CsGe in P-43n by r2SCAN → mass per unit volume 4.19 g/cm³, energy relative to the most stable decomposition products -164 meV/atom, cohesive energy 2.60 eV/atom [measured: density 4.28 g/cm³ (cubic)]
In4AlN5 in Cmc21 by r2SCAN+rVV10 → mass per unit volume 6.48 g/cm³, energy relative to the most stable decomposition products 19 meV/atom, cohesive energy 4.27 eV/atom
BiLaTe$_{3}$ in R3m by optB86b-vdW → mass per unit volume 6.65 g/cm³
Re2RhB in Cmcm by r2SCAN → mass per unit volume 16.55 g/cm³, energy relative to the most stable decomposition products 122 meV/atom, cohesive energy 6.85 eV/atom, density of states at the Fermi energy 0.63 per eV per atom
Be$_{6}$Cu$_{7}$ in R$\bar{3}$m by r2SCAN → mass per unit volume 6.56 g/cm³, energy relative to the most stable decomposition products 23 meV/atom, cohesive energy 3.93 eV/atom, density of states at the Fermi energy 0.32 per eV per atom
RbNiGa4As2 in R-3m by r2SCAN → mass per unit volume 5.63 g/cm³, energy relative to the most stable decomposition products 35 meV/atom, cohesive energy 3.23 eV/atom, density of states at the Fermi energy 0.11 per eV per atom
Nb2PdTe6 in C2/m by r2SCAN → mass per unit volume 7.07 g/cm³, energy relative to the most stable decomposition products 40 meV/atom, cohesive energy 3.84 eV/atom, density of states at the Fermi energy 0.40 per eV per atom
Ca7Ge4Cl28 in P-1 by r2SCAN+rVV10 → mass per unit volume 2.25 g/cm³, energy relative to the most stable decomposition products 27 meV/atom, cohesive energy 3.76 eV/atom
Al$_{4}$CaGe$_{4}$MgZn$_{4}$ in P$\bar{3}$m1 by r2SCAN → mass per unit volume 4.36 g/cm³, energy relative to the most stable decomposition products 27 meV/atom, cohesive energy 3.02 eV/atom, density of states at the Fermi energy 0.14 per eV per atom
NdSSbTh in R3m by r2SCAN → mass per unit volume 7.88 g/cm³, energy relative to the most stable decomposition products 62 meV/atom, density of states at the Fermi energy 0.32 per eV per atom
Cu$_{6}$In$_{2}$Lu$_{3}$O$_{12}$Sc in C2/m by r2SCAN+U → mass per unit volume 6.81 g/cm³, energy relative to the most stable decomposition products 28 meV/atom
Ca$_{5}$MgSr$_{4}$Te$_{10}$ in R$\bar{3}$m by r2SCAN → mass per unit volume 4.54 g/cm³, energy relative to the most stable decomposition products 24 meV/atom, cohesive energy 3.96 eV/atom